DFT results

When the gas-phase ion-pair formation e⁻ + MoCpF2 → MoF2⁺ + Cp⁻ + e⁻ is calculated with B2GP-PLYP-D3(BJ)//ωB97X-D3(BJ) (remark: not checked against measurements; a ground state's spin is unsure), the thermochemical onset at 0 K is 10.61 eV.
We ran PBE0-D3(BJ)//ωB97X-D3(BJ) on the gas-phase ion-pair formation e⁻ + SiEtCl3 → SiCl3⁻ + C2H5⁺ + e⁻ (remark: not checked against measurements) and found that its thermochemical onset at 0 K is 9.07 eV.